| Compound | Space group | System | Theory | Result |
|---|---|---|---|---|
| TiSiCSn | Pmm2 | - | rSCAN | net magnetization 0.37 Bohr magnetons per atom |
| GeSi7C8 | R3m | -1% uniaxial strain along [0001] | GFN1-xTB (tight binding) | harmonic average of the effective mass of holes over crystal directions 0.974 m₀ |